First-principles data

Q: What does r²SCAN give for Ga$_4$PAs$_2$Sb (P$\bar{4}$m2) (remark: doubtful)?
A: The lowest optical phonon at the zone centre (negative if imaginary) is 58.63 cm⁻¹.

Task: estimate the HISS result for TiZn (P4/nmm) (on the lattice of TiAg).
Answer: lowest optical phonon at the zone centre (negative if imaginary) 99.33 cm⁻¹